Simulation summary

[HSE06 on r²SCAN geometries] amorphous Ga-Zn oxide (Ga:Zn = 1:1), H that isn't a hydroxyl's at an O vacancy holding one H (charge 0; with one electron trapped on metals) (remark: not checked against measurements; a learned potential made the glass; such forms are almost never the stable ones; some sites may ionize in a larger cell; some sites aren't minima in HSE06): mean isotropic hyperfine coupling constant of ¹H over the 12 sites bonded to 1 Ga and 1 Zn = 63 MHz, isotropic ¹H hyperfine coupling, mean over the 9 sites where it's bonded to 2 Zn = 53 MHz
[LAK on r²SCAN geometries] non-crystalline Ga-Zn oxide of metal composition Ga:Zn = 1:5, H atom (neighbours Zn at 1.65 Å (which has 2 O), Zn at 1.79 Å (3 O); nearest O at 2.67 and 2.68 Å) at an O vacancy holding one H (charge 0; as H on metal; the missing O was bonded to 1 Ga and 3 Zn; nearest metals Zn at 1.6 Å, Ga at 1.9 Å, Zn at 2.3 Å, Zn at 2.3 Å and Ga at 3.2 Å) (remark: not checked against measurements; a learned potential made the glass; it may ionize in a larger cell; this form is never the stable one in HSE06): ¹H isotropic hyperfine parameter a = 206 MHz, ¹H hyperfine coupling tensor principal component (smallest in magnitude) = 201 MHz, intermediate-magnitude principal value of the ¹H hyperfine tensor = 203 MHz, largest-magnitude eigenvalue of the ¹H hyperfine matrix = 213 MHz
[LAK on r²SCAN geometries] non-crystalline In-Zn oxide of metal composition In:Zn = 1:2, H that isn't a hydroxyl's at an O vacancy holding one H (charge 0; with one electron trapped on metals) (remark: not checked against measurements; a learned potential made the glass; such forms are almost never the stable ones; most sites may ionize in a larger cell): mean ¹H Fermi contact hyperfine coupling across 9 sites = 29 MHz, A_iso(¹H) (min. of 9 sites) = 9.0 MHz, ¹H Fermi contact hyperfine coupling (highest of 9 sites) = 112 MHz, site-to-site variation in the isotropic ¹H hyperfine coupling (1σ, 9 sites) = 33 MHz
[r²SCAN] low-density a-InGaZnO₄ model with ρ = 5.24 g·cm⁻³, H atom (neighbours Zn at 1.71 Å (which has 3 O), Zn at 1.73 Å (4 O); nearest O at 2.89 and 2.97 Å) at an O vacancy holding one H (charge 0; as H on metal; the missing O was bonded to 2 In and 2 Zn; nearest metals Zn at 1.8 Å, Zn at 2.0 Å, Ga at 3.3 Å, In at 3.3 Å and In at 3.4 Å) (remark: not checked against measurements; a learned potential made the glass; it may ionize in a larger cell; this form is never the stable one in HSE06): ¹H isotropic hyperfine parameter a = 15.1 MHz, ¹H hyperfine coupling tensor principal component (smallest in magnitude) = 13.8 MHz, intermediate-magnitude principal value of the ¹H hyperfine tensor = 14.4 MHz, largest-magnitude eigenvalue of the ¹H hyperfine matrix = 17.1 MHz
[LAK on r²SCAN geometries] amorphous Ga-Zn oxide (Ga:Zn = 5:1), H atom (neighbours Ga at 1.74 Å (which has 4 O), Zn at 1.74 Å (3 O); nearest O at 2.52 and 2.54 Å) at an O vacancy holding one H (charge 0; as H on metal; the missing O was bonded to 2 Ga and 2 Zn; nearest metals Zn at 1.8 Å, Ga at 1.9 Å, Ga at 2.0 Å, Zn at 2.2 Å and Ga at 3.3 Å) (remark: not checked against measurements; a learned potential made the glass; it may ionize in a larger cell; this form is never the stable one in HSE06): ¹H isotropic hyperfine parameter a = 103 MHz, ¹H hyperfine coupling tensor principal component (smallest in magnitude) = 96.0 MHz, intermediate-magnitude principal value of the ¹H hyperfine tensor = 100 MHz, largest-magnitude eigenvalue of the ¹H hyperfine matrix = 113 MHz
[HSE06 on r²SCAN geometries] non-crystalline In–Ga–Zn oxide with [In]:[Ga]:[Zn] = 2:1:2, H atom (neighbours Zn at 1.64 Å (which has 3 O), Zn at 1.80 Å (3 O); nearest O at 2.85 and 2.92 Å) at an O vacancy holding one H (charge 0; as H on metal; the missing O was bonded to 1 In and 3 Zn; nearest metals Zn at 1.8 Å, Zn at 2.3 Å, Zn at 2.3 Å, In at 3.1 Å and Zn at 3.6 Å) (remark: not checked against measurements; a learned potential made the glass; this form is never the stable one in HSE06): ¹H isotropic hyperfine parameter a = 62 MHz, ¹H hyperfine coupling tensor principal component (smallest in magnitude) = 58.3 MHz, intermediate-magnitude principal value of the ¹H hyperfine tensor = 59.1 MHz, largest-magnitude eigenvalue of the ¹H hyperfine matrix = 68.5 MHz
[r²SCAN] Ga₂O₃ in the amorphous phase, H atom (neighbours Ga at 1.56 Å (which has 3 O); nearest O at 2.51 and 2.71 Å) at an O vacancy holding one H (charge 0; as H on metal; the missing O was bonded to 3 Ga; nearest metals Ga at 1.7 Å, Ga at 2.5 Å, Ga at 2.7 Å, Ga at 3.2 Å and Ga at 3.7 Å) (remark: not checked against measurements; a learned potential made the glass; this form is never the stable one in HSE06): ¹H isotropic hyperfine parameter a = 20.2 MHz, ¹H hyperfine coupling tensor principal component (smallest in magnitude) = 17.7 MHz, intermediate-magnitude principal value of the ¹H hyperfine tensor = 18.2 MHz, largest-magnitude eigenvalue of the ¹H hyperfine matrix = 24.8 MHz
[HSE06 on r²SCAN geometries] non-crystalline In-Zn oxide of metal composition In:Zn = 1:5, H atom (neighbours Zn at 1.75 Å (which has 3 O), Zn at 1.80 Å (3 O); nearest O at 2.70 and 2.79 Å) at an O vacancy holding one H (charge 0; as H on metal; the missing O was bonded to 1 In and 3 Zn; nearest metals Zn at 1.9 Å, Zn at 2.2 Å, Zn at 2.2 Å, In at 2.7 Å and Zn at 3.1 Å) (remark: not checked against measurements; a learned potential made the glass; it may ionize in a larger cell; this form is never the stable one in HSE06): ¹H isotropic hyperfine parameter a = 18.8 MHz, ¹H hyperfine coupling tensor principal component (smallest in magnitude) = 16.7 MHz, intermediate-magnitude principal value of the ¹H hyperfine tensor = 16.8 MHz, largest-magnitude eigenvalue of the ¹H hyperfine matrix = 22.7 MHz
[r²SCAN] non-crystalline In–Ga–Zn oxide with [In]:[Ga]:[Zn] = 3:1:1, H atom (neighbours Zn at 1.66 Å (which has 4 O), In at 2.15 Å (5 O), In at 2.36 Å (5 O); nearest O at 2.42 and 2.47 Å) at an O vacancy with one H 2.9 Å away (charge 0; as H on metal; the missing O was bonded to 2 In, 1 Ga and 1 Zn; the metals nearest to the vacant site are Ga at 1.6 Å, In at 2.2 Å, In at 2.3 Å, Zn at 2.4 Å and Ga at 3.2 Å) (remark: not checked against measurements; a learned potential made the glass; the structure isn't a minimum in HSE06; it may ionize in a larger cell; this form is never the stable one in HSE06): ¹H isotropic hyperfine parameter a = 60.3 MHz, ¹H hyperfine coupling tensor principal component (smallest in magnitude) = 58.8 MHz, intermediate-magnitude principal value of the ¹H hyperfine tensor = 59.2 MHz, largest-magnitude eigenvalue of the ¹H hyperfine matrix = 63.0 MHz
[HSE06 on r²SCAN geometries] amorphous In-Ga-Zn oxide (In:Ga:Zn = 2:1:1), H atom (neighbours In at 1.78 Å (which has 3 O), In at 2.12 Å (5 O); nearest O at 2.61 and 2.70 Å) at an O vacancy with one H 2.3 Å away (charge 0; as H on metal; the missing O was bonded to 4 In; the metals nearest to the vacant site are In at 1.9 Å, In at 2.3 Å, In at 2.6 Å, In at 2.8 Å and In at 3.5 Å) (remark: not checked against measurements; a learned potential made the glass; this form is never the stable one in HSE06): ¹H isotropic hyperfine parameter a = 36.4 MHz, ¹H hyperfine coupling tensor principal component (smallest in magnitude) = 34.4 MHz, intermediate-magnitude principal value of the ¹H hyperfine tensor = 34.7 MHz, largest-magnitude eigenvalue of the ¹H hyperfine matrix = 40.0 MHz
[HSE06 on r²SCAN geometries] non-crystalline In–Ga–Zn oxide with [In]:[Ga]:[Zn] = 1:3:6, H atom (neighbours Zn at 1.73 Å (which has 4 O), In at 2.03 Å (5 O); nearest O at 2.66 and 2.68 Å) at an O vacancy holding one H (charge 0; as H on metal; the missing O was bonded to 3 In and 1 Zn; nearest metals Zn at 2.3 Å, In at 2.3 Å, In at 2.3 Å, In at 2.6 Å and In at 3.0 Å) (remark: not checked against measurements; a learned potential made the glass; it may ionize in a larger cell; this form is never the stable one in HSE06): ¹H isotropic hyperfine parameter a = 57.2 MHz, ¹H hyperfine coupling tensor principal component (smallest in magnitude) = 53.3 MHz, intermediate-magnitude principal value of the ¹H hyperfine tensor = 54.1 MHz, largest-magnitude eigenvalue of the ¹H hyperfine matrix = 64.2 MHz
[r²SCAN] non-crystalline In–Ga–Zn oxide with [In]:[Ga]:[Zn] = 3:2:1, H atom (neighbours In at 1.89 Å (which has 4 O), In at 2.06 Å (5 O), In at 2.20 Å (5 O); nearest O at 2.48 and 2.66 Å) at an O vacancy holding one H (charge 0; as H on metal; the missing O was bonded to 4 In; nearest metals In at 2.1 Å, In at 2.1 Å, In at 2.1 Å, In at 2.6 Å and In at 2.9 Å) (remark: not checked against measurements; a learned potential made the glass; it may ionize in a larger cell; this form is never the stable one in HSE06): ¹H isotropic hyperfine parameter a = 24 MHz, ¹H hyperfine coupling tensor principal component (smallest in magnitude) = 21.5 MHz, intermediate-magnitude principal value of the ¹H hyperfine tensor = 21.9 MHz, largest-magnitude eigenvalue of the ¹H hyperfine matrix = 28.5 MHz